- trigonal Sc2Ge2Te5 [P-3m1], biaxially strained by -1.5% in the (0001) plane: rev-vdW-DF2 mean atomic volume 28.0 Å³ per atom
- trigonal MoTiSe3Te [P3m1]: PBE+D3(BJ) mean atomic volume 21.3 Å³ per atom